Calculated properties

| Compound | Symmetry | Case | Theory | Remark | Result | measured |
|---|---|---|---|---|---|---|
| Co₃Si | No. 194 | - | HISS | - | electronic DOS in a window of about ±0.2 eV centered on the Fermi energy 0.433 states/eV per atom | - |
| RbYS₂ | No. 194 | +2.25% biaxial strain in the (10-10) plane | HSE06+BSE | - | lowest direct exciton binding energy 0.573 eV; first bright exciton energy E_X 3.391 eV; BSE refractive index at 589 nm 2.373 | - |
| La2RhPtGa6 | Amm2 | - | GGA-PBEsol | - | polycrystalline longitudinal sound velocity 4.086 km/s; S-wave velocity of the polycrystalline material 1.989 km/s; elastic Debye temperature θ_D 247.3 K | - |
| LiScIrSb | No. 216 | - | GGA-PBEsol | - | calculated bandgap 0.9 eV | - |
| Ti6C5 | C2/m | - | GGA-PBEsol | - | heat of formation -0.9 eV per atom | - |
| silver zinc phosphate | No. 82 | - | TPSS | - | calculated lowest direct band-gap energy E_dir 2.536 eV | - |
| BaCaCd2Ag2 | P-3m1 | - | PET-OMAD-S (machine-learned potential) | - | V/N 27 A^3/atom | - |
| CsKTe | P4/nmm | - | MVS | - | effective mass of electrons 0.31 mₑ | - |
| CaInN | No. 129 | - | r²SCAN+D3(BJ) | doubtful: it includes the strain energy of another functional's geometry | heat of formation -0.8 eV per atom | - |
| Sr₂Ir₂ZnCd₃ | No. 6 | - | r²SCAN+rVV10 | - | heat of formation -0.2 eV per atom | - |
| vacancy-ordered double perovskite cesium hexachloroplumbate(IV) | No. 225 | - | r²SCAN | - | a-axis lattice constant 10.54 Å; density 3.891 g/cc; mean nearest-neighbour distance 2.810 Å | a = 10.44 Å (K2PtCl6 type (J1_1)) |
| CsAgMgTe₂ | No. 119 | - | BLYP | - | direction-averaged hole mass m_h (harmonic mean) 0.490 mₑ | - |